Calculations on CH3OH* on Ru(10-15) at an EtCp precoverage of 1.8 nm⁻² (cell cross-section 1.69 nm^2) with r2SCAN+rVV10//rev-vdW-DF2 (remark: the same calculation in rev-vdW-DF2 missed its lab check on clean surfaces; the clean surface's cell may differ in width) yield a change in adsorption energy from the clean surface (positive if weaker) of 0.29 eV.
Calculations on NH2NH adsorbed on Ir(111) precovered with 1.9 (Cp) per nm² (1.61 nm² cell) with RPBE//rev-vdW-DF2 (remark: the same calculation in rev-vdW-DF2 missed its lab check on clean surfaces; the layer has a lower arrangement that the search missed; the clean surface's cell may differ in width) yield a change in adsorption energy from the clean surface (positive if weaker) of 0.56 eV.
With optB88-vdW//rev-vdW-DF2, we obtain for Mo((CH3)3CN)2(N(CH3)2)2 adsorbed on Mo(321) precovered with 1.8 (CH3)3CN per nm² (1.67 nm² cell) (remark: the same calculation in rev-vdW-DF2 missed its lab check on clean surfaces; it may split as it lands; an adsorbed state may be short-lived) a change in adsorption energy from the clean surface (positive if weaker) of 0.74 eV.
With optB88-vdW//rev-vdW-DF2, we obtain for Ta(CH3)3Cl2/Al-terminated Al3Ta(110) with an Ta precoverage of 17.9 nm⁻² (cell cross-section 1.4 nm^2) (remark: the same calculation in rev-vdW-DF2 missed its lab check on clean surfaces; it may split as it lands; it binds differently on the clean surface) a change in adsorption energy from the clean surface (positive if weaker) of -4.68 eV.
Calculations on SiHCl2 on NiSi(111) (Ni/Si termination) precovered by 1-dimethylamino-2-propoxide at 1.9 per nm² (1.54 nm² cell, dmap: 1-dimethylamino-2-propoxide) with rev-vdW-DF2 (remark: this method missed its lab check on clean surfaces; the layer has a lower arrangement that the search missed; the clean surface's cell may differ in width) yield a change in adsorption energy from the clean surface (positive if weaker) of -0.14 eV.
Calculations on SiH3SiH2/Si-terminated NbSi2(10-12) with an I precoverage of 5.2 nm⁻² (cell cross-section 1.53 nm^2) with r2SCAN+rVV10//rev-vdW-DF2 (remark: the same calculation in rev-vdW-DF2 missed its lab check on clean surfaces; the layer rearranges into a higher form than its reference, and a lower one may exist; an adsorbed state may be short-lived; the clean surface was searched harder than the layer) yield a change in adsorption energy from the clean surface (positive if weaker) of 0.82 eV.
Calculations on HF adsorbed on Rh(111) precovered with 9.9 F per nm² (1.01 nm² cell) with RPBE//rev-vdW-DF2 (remark: the same calculation in rev-vdW-DF2 missed its lab check on clean surfaces; an adsorbed state may be short-lived; it binds differently on the clean surface) yield a change in adsorption energy from the clean surface (positive if weaker) of -0.17 eV.
Calculations on SiH2I2/Si-terminated Mo3Si(110) with an Cl precoverage of 8.9 nm⁻² (cell cross-section 1.35 nm^2) with RPBE//rev-vdW-DF2 (remark: the same calculation in rev-vdW-DF2 missed its lab check on clean surfaces; it may split as it lands; an adsorbed state may be short-lived; it binds differently on the clean surface) yield a change in adsorption energy from the clean surface (positive if weaker) of 1.11 eV.
Calculations on atomic H adsorbed on Si-terminated tetragonal MoSi2(112) precovered with 3.6 (Cp) per nm² (cell cross-section 1.65 nm^2) with optB88-vdW//rev-vdW-DF2 (remark: the same calculation in rev-vdW-DF2 missed its lab check on clean surfaces; the search may have missed a lower arrangement of the layer; the clean surface's cell may differ in width) yield a change in adsorption energy from the clean surface (positive if weaker) of 0.34 eV.
With optB88-vdW//rev-vdW-DF2, we obtain for adsorbed SiHCl2 on the Si-terminated CoSi2(111) slab with a preadsorbed iPr-amd coverage of 1.3 nm⁻² (1.49 nm² cell, iPr-amd: N,N'-diisopropylacetamidinate) (remark: the same calculation in rev-vdW-DF2 missed its lab check on clean surfaces; the clean surface's cell may differ in width) a change in adsorption energy from the clean surface (positive if weaker) of -0.10 eV.
Calculations on adsorbed AlH(CH3)2 on the mixed Al/Ni-terminated (110) surface of NiAl with an ethylcyclopentadienyl (EtCp) precoverage of 3.0 per nm² (cell cross-section 1.64 nm^2) with rev-vdW-DF2 (remark: this method missed its lab check on clean surfaces; the clean surface's cell may differ in width) yield a change in adsorption energy from the clean surface (positive if weaker) of 0.52 eV.
Calculations on atomic Al adsorbed on Al/Sc-terminated Al3Sc(111) precovered with 15.3 Al per nm² (cell cross-section 2.03 nm^2) with RPBE//rev-vdW-DF2 (remark: the same calculation in rev-vdW-DF2 missed its lab check on clean surfaces; an adsorbed state may be short-lived; the clean surface's cell may differ in width) yield a change in adsorption energy from the clean surface (positive if weaker) of 0.44 eV.
Calculations on Cu(acac)2 adsorbed on Al-terminated θ-CuAl2(001) precovered with 21.9 Cu per nm² (1.83 nm² cell, acac: acetylacetonate) with RPBE//rev-vdW-DF2 (remark: the same calculation in rev-vdW-DF2 missed its lab check on clean surfaces; the surface itself rearranges; the layer rearranges into a lower form than its reference; an adsorbed state may be short-lived; it may split as it lands; the layer is metastable; the clean surface was searched harder than the layer) yield a change in adsorption energy from the clean surface (positive if weaker) of 1.37 eV.
Calculations on SiH3SiH2SiH2 on iPr-amd-precovered Co/Si-terminated CoSi(100) (1.3 iPr-amd/nm²) (1.56 nm² cell, iPr-amd: N,N'-diisopropylacetamidinate) with rev-vdW-DF2 (remark: this method missed its lab check on clean surfaces; an adsorbate has partly split; an adsorbed state may be short-lived; the clean surface was searched harder than the layer; the clean surface's cell may differ in width) yield a change in adsorption energy from the clean surface (positive if weaker) of 0.66 eV.
Calculations on AlI3 on the Al/Ir-terminated (110) surface of IrAl at an initial PF3 coverage of 2.9 nm⁻² (cell cross-section 1.02 nm^2) with r2SCAN+rVV10//rev-vdW-DF2 (remark: the same calculation in rev-vdW-DF2 missed its lab check on clean surfaces; an adsorbed state may be short-lived; it may split as it lands) yield a change in adsorption energy from the clean surface (positive if weaker) of 0.40 eV.